Bi₂S₂Se in P2/m, No. 10 by PBE+D3(BJ) (remark: doubtful: the gap is so narrow that the bands may be inverted) → electron band mass 0.15 m₀
Au₂SiP₂ in Cmcm, No. 63 by DFT-PBEsol → mass density 8.398 g/cc, average nearest-neighbor distance 2.284 Å, a-axis lattice constant 3.103 Å, length of lattice vector b 11.15 Å, unit-cell parameter c 11.06 Å, avg. distance from Si to its 9 NNs 3.150 Å
GaIn₂As₃(100) surface in Imm2, No. 44, 8.5 Å film by DFT-PBE → surface energy 0.45 J/m^2
half-Heusler NiDySb(110) surface, 4.4 Å film by DFT-PBEsol → surface energy 1.18 J/m^2